Calculations on a sheet of Mo2SeS2Te with PBE0@PBE (remark: doubtful) yield a conduction band minimum below the vacuum level of 2.98 eV.

With HSE06@PBE, we obtain for a sheet of SrPbBr2I2 (space group C2/m) (2 layers) a conduction band minimum below the vacuum level of 3.58 eV.

Calculations on a 2D form of WMoTe₄ with DFT-PBE yield a conduction band minimum below the vacuum level of 3.15 eV.

Calculations on a (111)-oriented surface of antifluorite PtK₂Br₆ (12.2 Å slab) with DFT-PBE yield a conduction band minimum below the vacuum level of 4.92 eV.

With rVV10, we obtain for a 2D form of Hf₂S₃Se (space group Cm, #8) (number of layers: 1) a conduction band minimum below the vacuum level of 5.20 eV.

Calculations on a sheet of SbN with DFT-PBEsol yield a conduction band minimum below the vacuum level of 3.20 eV.

With HSE06@PBE, we obtain for a (112̄0)-oriented surface of BiKS₂ (space group R3̄m, #166) (4.2 Å slab) a conduction band minimum below the vacuum level of 1.99 eV.

Calculations on the (010) surface of HfO2 (space group Pca21) (10.0 Å film) with HSEsol yield a conduction band minimum below the vacuum level of 3.18 eV. In experiments on HfO2 (phase not stated), the electron affinity is 2.5 eV.

With DFT-HSE06, we obtain for a (100)-oriented surface of low cristobalite (SiO₂) (7.6 Å slab) a conduction band minimum below the vacuum level of 1.93 eV. In the lab, SiO2 (amorphous) shows an electron affinity of 0.9 eV (300 K, approximate).

Calculations on a (100) film of Ga2Al2P3Cl3 (about 10 Å thick (on the ordered crystal's own axes)) with DFT (LDA) yield a conduction band minimum below the vacuum level of 4.48 eV.

With DFT-PBE, we obtain for a (112̄0)-oriented surface of Mg₅S₃Se₂ (space group R3m, #160) (4.1 Å slab) a conduction band minimum below the vacuum level of 3.27 eV.

With LAK, we obtain for a (110)-oriented surface of zinc-blende CdSe (space group F4̄3m, #216) (6.6 Å slab) a conduction band minimum below the vacuum level of 4.06 eV. In the lab, CdSe (hexagonal, P63mc) shows an electron affinity of 4.95 eV.

With DFT-PBE, we obtain for a (100)-oriented surface of In₂S₂Se (space group C2, #5) (19.8 Å slab) a conduction band minimum below the vacuum level of 5.50 eV.

With PBE+D3(BJ), we obtain for a (112̄0)-oriented surface of ZnMgO₂ (space group R3̄m, #166) (6.1 Å slab) a conduction band minimum below the vacuum level of 3.80 eV.

Calculations on a (110)-oriented surface of InSc₃N₄ (space group P4/mmm, #123) (4.6 Å slab) with DFT (LDA) yield a conduction band minimum below the vacuum level of 3.06 eV.

Calculations on a (112̄0)-oriented surface of GeSiC₂ (space group R3m, #160) (6.3 Å layer with hydrogen surface passivation) with HSE06@PBE yield a conduction band minimum below the vacuum level of 1.97 eV.

Calculations on a sheet of BiScInSbTe6 with DFT-HSE06 (remark: doubtful) yield a conduction band minimum below the vacuum level of 4.79 eV.

With DFT-PBE, we obtain for a (001)-oriented surface of MgK₂H₂F₂ (space group I4/mmm, #139) (13.3 Å slab) a conduction band minimum below the vacuum level of 0.77 eV.

Calculations on a (110) film of GaP (about 10 Å thick, with As for the outermost P) with PBE+D3(BJ) yield a conduction band minimum below the vacuum level of 3.99 eV.

With DFT-HSE06, we obtain for a 2D form of SnTiZr₂N₄Cl₄ (space group Fmm2, #42) (number of layers: 1) a conduction band minimum below the vacuum level of 4.87 eV.

Calculations on a (001)-oriented surface of SnHfO₄ (space group P2₁/c, #14) (8.1 Å slab) with DFT-PBE yield a conduction band minimum below the vacuum level of 4.35 eV.

Calculations on the (100) surface of In2O3 (space group C2/m) (19.3 Å film) with PBE0+D3(BJ) yield a conduction band minimum below the vacuum level of 4.87 eV. Experimentally, In2O3 (Ia-3) has an electron affinity of 4.5 eV.

With HSE06@PBE, we obtain for the (11-20) surface of MgZnTe2 (space group P3m1) (11.0 Å film) a conduction band minimum below the vacuum level of 3.08 eV.

With revTPSS, we obtain for a (010)-oriented surface of Ga₃In₂As₄Sb (space group Cm, #8) (6.3 Å slab) a conduction band minimum below the vacuum level of 4.68 eV.